Computed values

According to r²SCAN, tetragonal IrOSbY (P4/nmm) has a unscreened plasma energy of free electrons of 3.27 eV, a least unscreened plasma energy over polarisations of 0.97 eV, a lowest plasmon of 14.96 eV, an interband onset of 0.71 eV, a sunlight absorbed by an opaque piece of 60 % and a daylight through a 10 nm film of 33 %.
According to r²SCAN, rhombohedral BaF6Tc (R-3) has an effective density of valence states at 300 K of 2.5e+21 per cm³, a distance to the next valence band of its spin of 0.00 eV and a distance to the valence top of the other spin of 2.53 eV.